Calculated properties

According to HSE06 hybrid DFT, B20 cobalt monosilicide ([110] axis strained uniaxially by -1.2%) has a computed band gap of 0.00 eV.
According to PBEsol+D3(BJ), tetragonal NaBaSF [P4/nmm, No. 129] ([001] axis strained uniaxially by +1.2%) has a computed band gap of 3.43 eV.
According to evGW0@r2SCAN, tetragonal MgLiAgTiSe₄ [I4̄, No. 82] has a computed band gap of 2.95 eV.
At the HISS level, TaZnGaGe [I-4m2] shows a computed band gap of 0.00 eV.
According to MS2, Rb3KSe2 [P-4m2] has a computed band gap of 2.23 eV.
According to HISS, tetragonal Ca₄Ir₂InGaN₂ [I4/mmm, No. 139] has a computed band gap of 0.00 eV.
At the DFT (PBEsol) level, ScGaN2 [C2/m] (on the lattice of ScInN2) shows a computed band gap of 0.92 eV.
According to DFT-LDA, tetragonal WSi [P4/nmm, No. 129] ([100] axis strained uniaxially by +2%) has a computed band gap of 0.00 eV.
According to PBE0+SOC, monoclinic CdSnGeZnO₄ [Pm, No. 6] (shear strain of +1.5% between the [010] and [001] directions) (remark: doubtful: the step to a band edge, which was taken from another method's bands, may not hold here) has a computed band gap of 2.41 eV.
At the CAM-B3LYP level, rhombohedral mercury titanate [R3̄, No. 148] shows a computed band gap of 6.06 eV.
At the DFT (PBEsol) level, trigonal ZrTi₂Ni₃Si₃ [P3m1, No. 156] shows a computed band gap of 0.77 eV.
According to sX-LDA, MoSiC2 [R3m] has a computed band gap of 0.00 eV.
At the HSE06 hybrid DFT level, monoclinic LaAuSe₂ [C2/m, No. 12] ((001)-plane biaxial strain: -3%, cell clamped out of plane) shows a computed band gap of 1.76 eV.
At the HSE06+D3(BJ) level, trigonal Pt₃S₂Se₄ [P3̄m1, No. 164] (remark: doubtful: it relaxed to a cell whose proportions differ from the given one's by over 8%) shows a computed band gap of 0.00 eV.
According to HSE06 hybrid DFT, monoclinic Fr₂CuAgSO₃ [Cm, No. 8] has a computed band gap of 2.25 eV.
According to HSE12s, tetragonal LaAg₂GaS₄ [I4̄, No. 82] has a computed band gap of 2.69 eV.